Calculated properties

Compound; Space group; System; Method; Remark; Result
rutile TiO2 with 1 Al for Ti and 1 interstitial H in 8 formula units; -; lowest arrangement found, (001) film at +2% biaxial strain, space group P1; DFT-LDA; not checked against measurements; computed electronic band gap 2.15 eV
clean (100)-oriented TiN surface; -; intact adsorbed SiH2I2, adsorption density 0.86 nm⁻²; r²SCAN on r²SCAN+rVV10 geometries; partly dissociated, with a bond stretched by over 18%; surface work function in the presence of the adsorbate 4.49 eV
beta-silicon nitride; -; indium substitutional on silicon, q = -3, off-site relaxation to a geometry resembling In_i + neighboring vacancy; DFT (PBEsol); its small supercell probably lowers the symmetry; "d(In–N) for the nearest N atom among the neighbours of In and of its original site 2.21 Å; stretching constant k(In–N) for the nearest N among atoms neighboring In or its starting site 5.8 eV/Å²; distance r(In–N) for the 2nd to 3rd nearest of the N atoms adjacent to In or to its site before relaxation 2.31 Å; spring constant for stretching between indium and each of the 2nd through 3rd closest nitrogen atoms adjacent to it or to its initial position 3.1 eV/Å²; In–N distance (4th nearest N among the neighbors of In and of its original site) 3.75 Å; k_stretch(In–N) for the 4th closest N to In among those adjacent to it or to its initial site -0.4 eV/Å²"
Br atom elimination from SeOBr upon gas-phase electron capture to leave the SeO⁻ anion; -; -; r²SCAN-D4//ωB97X-D3(BJ); not checked against measurements; E_th (thermochemical, 0 K) 0.63 eV
MoBr3 adsorbed on Mo(110) precovered with 8.0 N per nm²; -; 1.12 nm² cell; optB88-vdW//rev-vdW-DF2; "the same calculation in rev-vdW-DF2 missed its lab check on clean surfaces; an adsorbed state may be short-lived"; E_ads (negative if bound) -4.08 eV
amorphous SiO2 with 4.1 OH per nm²; -; "reaction O-[C4H12NSi]* + Ta(NMe2)5 → O-Ta(NMe2)4* + [C4H12NSi]NMe2 (Ta(NMe2)5 = pentakis(dimethylamido)tantalum) at a full inhibitor layer of bis(dimethylamino)dimethylsilane (bound by SiMe2(NMe2)2 + H* → SiC4H12N* + C2H7N; 2.1 per nm²), 1.45 nm² cell, gas at 10 Pa"; transition-state theory on r²SCAN+rVV10; "not checked against measurements; a higher saddle may lie on the way; an unconfirmed saddle; one patch of a glass that a learned potential made; the slab has a lower form; with estimated vibrations"; "log10 of the first-order pre-exponential factor for reaction of the adsorbed species in s⁻¹ at 250 °C 9.9; log k (base 10, k in s⁻¹) for the surface reaction from the adsorbed state at 250 °C -23.0"
the gas-phase ion-pair formation e⁻ + IrMe3 → IrMe2⁺ + CH3⁻ + e⁻; -; -; PBE0-D3(BJ)//ωB97X-D3(BJ); "not checked against measurements; includes a large, rough spin-orbit shift"; E_th (thermochemical, 0 K) 10.55 eV
amorphous InGaZnO4 of low density (5.53 g/cm³); -; "In atom (neighbours O at 2.10, 2.11, 2.17 and 2.24 Å; nearest metal Ga at 2.99 Å; 1.77 Å from the defect) with the most spin in its sphere at an O vacancy (charge +1; the missing O was bonded to 3 In and 1 Ga; nearest metals In at 1.8 Å, Ga at 2.0 Å, In at 2.5 Å, In at 2.6 Å and Zn at 3.2 Å)"; LAK on r²SCAN geometries; "not checked against measurements; a learned potential made the glass; the isotropic part lacks core polarization; this form is never the stable one in HSE06"; "¹¹⁵In isotropic hyperfine coupling constant 1797 MHz; ¹¹⁵In hyperfine interaction along the principal axis of weakest coupling 1719 MHz; ¹¹⁵In hyperfine interaction along the principal axis of second-strongest coupling 1721 MHz; ¹¹⁵In hyperfine interaction along the principal axis of strongest coupling 1952 MHz"
(0001)-oriented α-Al₂O₃ with a hydroxylated surface (15.3 bridging OH sites/nm²); -; "band of the O-H stretch of hydrogen-bonded OH bonded to two Al (the lower in wavenumber of 2 such; one mode per cell) at the reacting site after the step O-H* + Hf(MeCp)2Me(OMe) → O-Hf(MeCp)2(OMe)* + CH4, 1.4 nm² supercell"; r²SCAN+rVV10; "such values missed their lab check in r2SCAN+rVV10; the product may have lower forms"; "harm. freq. 3490 cm⁻¹; harmonic frequency with H replaced by D 2547 cm⁻¹"
Al/Ir-terminated IrAl(110) with adsorbed CH₃CH₂CH₂C; -; -; rev-vdW-DF2; -; "net charge of the adsorbed species by Bader analysis -0.33 e; work function change upon adsorption at one adsorbate per 1.02 nm² -0.62 eV; harmonic ν_max of the adsorbate 3008 cm⁻¹"
pair of neutral S and Mo atoms in vacuum; -; lowest electronic state located, positive if the negative end points away from Mo; scalar-relativistic r²SCAN; -; "dipole at 1.1 Å internuclear separation 0.57 D; dipole at 1.2 Å internuclear separation -1.11 D; dipole at 1.3 Å internuclear separation -0.20 D; dipole at 1.4 Å internuclear separation -0.06 D; dipole at 1.5 Å internuclear separation 0.41 D; dipole at 1.6 Å internuclear separation 0.78 D"
amorphous In-Ga-Zn oxide (In:Ga:Zn = 2:3:1); -; "13 O atoms (those within 4 Å of the defect) at an O vacancy holding one H (charge -1; as H on metal; the missing O was bonded to 2 In and 1 Ga; nearest metals Ga at 1.8 Å, In at 2.2 Å, In at 2.2 Å, Ga at 3.4 Å and In at 3.5 Å)"; DFT (r2SCAN); "not checked against measurements; a learned potential made the glass; it may ionize in a larger cell; metals trap two of the electrons, and in HSE06 such forms are almost never as stable as charge +1; includes a lasting rearrangement of the glass; without the cell's charged background, about 0.2 eV higher per unit of positive charge"; initial-state ⟨E_B(defect) − E_B(no defect)⟩ for the O 1s level of the same atoms 0.12 eV
amorphous Al₂O₃ MIM capacitor with W(110) electrodes; -; "O atom (bonded to 1 Al at 1.83 Å and 2 W at 2.02 to 2.08 Å; 1.5 Å into the amorphous Al2O3 from the electrode's outer plane) in a stack"; LAK ΔSCF on r²SCAN geometries; "atoms' shifts narrowly missed their lab check; one small model of the interface; the stack has a lower, rebuilt form; the shift's zero is unsure by a few tenths of an eV"; O 1s binding energy shift relative to the average in amorphous Al₂O₃ at 3 to 5.5 Å from the metal -1.46 eV
the reaction IrF6* + SiI3* → IrF5* + SiFI3* on Si-terminated IrSi(011) (axes b < a < c); -; -; rev-vdW-DF2; "this method missed its lab check; only an estimate, as no saddle converged"; transition-state energy relative to the separately adsorbed reactants 3.48 eV
pair of neutral Be and Cd atoms in vacuum; -; most stable electronic state found; scalar-relativistic r²SCAN; -; "highest occupied molecular orbital (HOMO) energy at r = 1.5 Å -4.09 eV; highest occupied molecular orbital (HOMO) energy at r = 1.6 Å -3.98 eV; highest occupied molecular orbital (HOMO) energy at r = 1.8 Å -3.78 eV; highest occupied molecular orbital (HOMO) energy at r = 2 Å -4.21 eV; highest occupied molecular orbital (HOMO) energy at r = 2.2 Å -4.33 eV; highest occupied molecular orbital (HOMO) energy at r = 2.4 Å -4.48 eV"
bare Co(0001) slab; -; "surface Co atom (bonded to 2 H and 9 Co; 0.1 Å above the adsorbate-free surface's top heavy atom) beside reacted AsH3 (split into As (on Co) and 3 × H (on Co)), adsorption density 1.19 nm⁻²"; RPBE ΔSCF on r²SCAN+rVV10 geometries; "its lab check passed, but had no case like this; other products may be lower; about the mean of a spin-split line"; Co 2p3/2 binding energy shift relative to the substrate peak -0.09 eV
gas-phase dissociative ionization e⁻ + SnMe2(NH2) → SnMe2⁺ + NH2 + 2 e⁻; -; -; PBE0-D3(BJ)//ωB97X-D3(BJ); not checked against measurements; E_th (thermochemical, 0 K) 9.68 eV
amorphous phase of In-Ga-Zn-O with 4:2:3 cation stoichiometry; -; O atom (neighbours Ga at 1.88 Å (which has 5 O), Zn at 1.93 Å (4 O), In at 2.11 Å (6 O)), quenched structure 3, no defects, broadening of 1 eV, energy axis shifted so the ZnO peak matches experiment; r²SCAN with a full core hole; "such values missed their lab check; a learned potential made the glass"; "E_onset (O K-edge, σ = 0.25 Mb) 531.47 eV; centre of gravity of the oxygen K-edge X-ray absorption spectrum over 528–548 eV 538.76 eV; energy of the 1st of 3 peaks in the oxygen K-edge X-ray absorption spectrum 533.2 eV; position of the 2nd of 3 oxygen K-edge absorption peaks 539.1 eV; hν at O K-edge XAS peak 3 of 3 542.9 eV"
wurtzite GaN containing 8.33 at.% lutetium relative to total cations; -; (0001) film, ε_xx = ε_yy = +2%, single SQS cell (Ga₄₄Lu₄N₄₈), single ferroelectric domain; r²SCAN+rVV10; -; "electronic (clamped-ion) part of the piezoelectric coefficient e33 -0.77 C m⁻²; internal-strain contribution to the piezoelectric constant e33 2.16 C m⁻²; clamped-ion C33 404 GPa"
43° (-6 4 2 11)/(3 -2 -1 -1) asymmetric GB in hcp Ru; -; -; DFT (r2SCAN); -; "excess volume per unit area 0.34 Å; closest Ru-Ru approach 2.32 Å"
an O vacancy in amorphous In-Ga-Zn oxide (In:Ga:Zn = 4:1:1); -; 174-atom sample no. 3; hybrid DFT (HSE06); "a learned potential made the glass; not checked against measurements; the RPA puts such levels lower in energy"; E_C − ε(+2/0) with each charge state at its lowest-energy site -0.31 eV
the gas-phase dissociative ionization e⁻ + GeH(OMe)2 → GeH(OMe)⁺ + OCH3 + 2 e⁻; -; -; B2GP-PLYP-D3(BJ)//ωB97X-D3(BJ); not checked against measurements; E_th (thermochemical, 0 K) 10.88 eV
GaAs; F-43m; Frank partial of interstitial type, Burgers vector 1/3⟨111⟩, line along ⟨110⟩, fault plane (111), core structure: 5/7 ring, with every atom fourfold, dipole array with cores 20 Å apart; DFT (r2SCAN); "the same calculation in HSE06 missed its lab check; the cell has little or no gap, so it may not be converged; bands overlap or are partly filled"; "highest occupied electronic state of the two cores, referenced to the bulk valence band edge (bulk E_g = 0.96 eV) 0.54 eV; lowest unoccupied level relative to the bulk VBM (over both cores, bulk band gap 0.96 eV) 0.58 eV"
pair of neutral Kr and Hf atoms in vacuum; -; lowest-energy state found, classical scattering from the repulsive branch, as a function of c.m. collision energy; scalar-relativistic r²SCAN; not checked against measurements; "momentum-transfer cross section at 100 eV 5.10 Å²; momentum-transfer cross section at 300 eV 3.18 Å²; momentum-transfer cross section at 1000 eV 1.76 Å²; momentum-transfer cross section at 3000 eV 0.982 Å²"
P21/c monoclinic phase of HfO₂ with La dopants on 6.25% of cation sites and Nb co-dopants on 6.25%; -; epitaxially strained to the (001) plane of the polar phase at +2% biaxial strain, in its own lowest-energy orientation, single Hf₂₈La₂Nb₂O₆₄ SQS; DFT (r2SCAN); not checked against measurements; "shortest cell edge in the pseudocubic setting 5.159 Å; intermediate pseudocubic lattice parameter 5.172 Å; longest pseudocubic axis 5.382 Å"
pair of neutral Si and V atoms in vacuum; -; lowest-energy electronic solution found, head-on encounter, energy as E_CM; scalar-relativistic LDA; not checked against measurements; "r_min at 1 eV 1.606 Å; r_min at 3 eV 1.527 Å; r_min at 10 eV 1.360 Å; r_min at 30 eV 1.146 Å; r_min at 100 eV 0.909 Å; r_min at 300 eV 0.668 Å"
bare W(110); -; "reaction HfI4 → HfI4* (between the inhibitors) at a full inhibitor layer of bis(dimethylamino)dimethylsilane (bound by SiMe2(NMe2)2 → SiC4H12N* + C2H6N*; 1.3 per nm²), 1.48 nm² cell"; r²SCAN+rVV10; "not checked against measurements; the inhibitors move aside, over an unknown barrier"; adsorbed-product state energy with respect to the isolated reactants -1.89 eV
AlEt3 adsorbed on Si0.5Ge0.5(100), with OH on each dimer's Si and H on its Ge, on alternate sides of the row; -; intact molecule, surface coverage 0.82 nm^-2; ωB97M-V//r²SCAN+rVV10; "not checked against measurements; one random arrangement of the alloy; counts from the monomer, though the vapour can be largely dimers; at best metastable, as a reacted form is lower in r2SCAN+rVV10"; adsorption energy E_ads (negative = exothermic) -1.56 eV
one Co atom on free-standing pristine monolayer 1H-MoTe2; -; -; RPBE on r²SCAN+rVV10 geometries; the same calculation in r2SCAN+rVV10 missed its lab check; "−ΔE_ads at the most stable site, relative to the free atom 2.92 eV; transition-state energy for penetration relative to the free atom -0.84 eV"
threefold-coordinated Ga with a dangling bond, bonded to two As and one O, near the interface of Al₂O₃ on the cation-terminated In₀.₅Ga₀.₅As(001) surface; -; 0.3 Å into the In0.5Ga0.5As from interface 2, the lower cation-terminated (001) face of In0.5Ga0.5As against Al2O3, Fermi level at the VBM of In0.5Ga0.5As, against H2 molecules; DFT (r2SCAN); "one site in one model; not checked against measurements"; "E^f (q = +1), H-passivated site as reference -0.18 eV; E^f (q = 0), H-passivated site as reference 0.69 eV"
cubic indium antimonide; F-43m; coherent twin interface on the (111) plane, rotational twin, ε_zz = +3% (z normal to the twin plane), with the work term at that fixed stress included; DFT (r2SCAN); -; "excess volume per unit fault area, ΔV/A 0.00 Å; electron potential energy discontinuity at the fault, positive if higher on the cation-face side -0.003 eV"
Pt(111) (clean surface); -; "reaction [C2H4O]H* + MoO2Cl2 → [C2H4O]MoO2Cl* + HCl at a full inhibitor layer of ethanol (bound by EtOH → C2H5O* + ½ H2; 4.2 per nm²), less one molecule per cell,, 1.67 nm² surface unit cell"; optB88-vdW//r²SCAN+rVV10; "not checked against measurements; a higher saddle may lie on the way; a lower path may exist; an unconfirmed saddle"; "ΔE‡ relative to the separated reactants 0.03 eV; ΔE‡ (from the adsorbed state) 1.01 eV"